DFT results

When MgGd2Ge2 [P4/mbm] (+1.5% uniaxial strain along [001], other dimensions held) is calculated with GGA-PBE, the magnetization M is 2.83 Bohr magnetons per atom.
When trigonal MoVS4 [P-3m1] (+1% strain along [1-100], no Poisson relaxation) is calculated with DFT-LDA, the magnetization M is 0.00 Bohr magnetons per atom.
When Ta4MnS8 [P63/mmc] (+2.4% biaxial strain in the (0001) plane, other dimensions held) is calculated with GGA-PBE, the magnetization M is 0.33 Bohr magnetons per atom.
We ran GGA-PBEsol on orthorhombic Fe3CoNi [Fmm2] and found that its magnetization M is 1.97 Bohr magnetons per atom.
When trigonal TiReSSe3 [P3m1] is calculated with PBE+D3(BJ), the magnetization M is 0.05 Bohr magnetons per atom.
We ran DFT-LDA on cubic MnSn [P2_13] (keeping the MnGe lattice) and found that its magnetization M is 0.94 Bohr magnetons per atom.
We ran GGA-PBE on tetragonal Fe [I4/mmm] (-0.8% [100] uniaxial strain) and found that its magnetization M is 0.00 Bohr magnetons per atom. When Fe (bct, I4/mmm) is measured, the saturation moment per atom is 2.2 μB (40 K, 0.8 nm film on MgO(001), Au capped, polarised neutron reflection).
We ran optB86b-vdW+U on tetragonal VTaO4 [P-4m2] and found that its magnetization M is 0.33 Bohr magnetons per atom.
When CrTiCN [P4/mmm] (-2% uniaxial strain along [100]) is calculated with PW91 (remark: not the ground state), the magnetization M is 0.50 Bohr magnetons per atom.
We ran GGA-PBE on MnZnPI [Cm] and found that its magnetization M is 0.00 Bohr magnetons per atom.
When monoclinic Co2PtAl4 [Cm] is calculated with r2SCAN+rVV10, the magnetization M is 0.25 Bohr magnetons per atom.
When zeta-Mn2N [Pbcn] (+2.4% [001] uniaxial strain) is calculated with r²SCAN, the magnetization M is 1.67 Bohr magnetons per atom.
When orthorhombic V2Ga4O9 [Pbam] is calculated with r²SCAN, the magnetization M is 0.27 Bohr magnetons per atom.
We ran PW91 on trigonal CrTiHfN3 [P3m1] and found that its magnetization M is 0.00 Bohr magnetons per atom.
When a two-dimensional structure of MgNiCl4 is calculated with GGA-PBE, the magnetization M is 0.33 Bohr magnetons per atom.
When trigonal CuFeOTe [P3m1] is calculated with revPBE (remark: not the ground state), the magnetization M is 1.01 Bohr magnetons per atom.
We ran revPBE on Nb2WVO8 [C2/m] (+1.6% biaxial strain in the (100) plane, other dimensions held) (remark: not the ground state) and found that its magnetization M is 0.21 Bohr magnetons per atom.
When hexagonal Mn3Ni3AsP2 [P-6] (+2.4% equibiaxial strain in (0001)) is calculated with GGA-PBEsol, the magnetization M is 0.77 Bohr magnetons per atom.
We ran r²SCAN on rocksalt FeO (+0.8% equibiaxial strain in (111)) and found that its magnetization M is 2.00 Bohr magnetons per atom.
We ran GGA-PBE on tetragonal La2NiAlO6 [P4/mmm] (P = 5 GPa) (remark: doubtful) and found that its magnetization M is 0.04 Bohr magnetons per atom.
We ran GGA-PBE on alpha-Fe2O3 ((0001) in-plane biaxial strain of +4.5%, no out-of-plane cell relaxation) and found that its magnetization M is 0.00 Bohr magnetons per atom. Measurements on unstrained Fe2O3 (α (hematite), R-3c) find a saturation moment per atom of 0.002 μB (in a saturating field, along perpendicular to [111], weak ferromagnetic moment of canted antiferromagnet).
We ran r²SCAN on tetragonal K4CuNiF8 [P4/mmm] and found that its magnetization M is 0.21 Bohr magnetons per atom.
When monoclinic La2FeAlO6 [C2/m] is calculated with SCAN, the magnetization M is 0.50 Bohr magnetons per atom.
When rhombohedral LiMnF3 [R-3] ((11-20) in-plane biaxial strain of -1.5%, no out-of-plane cell relaxation) is calculated with GGA-PBEsol, the magnetization M is 0.00 Bohr magnetons per atom.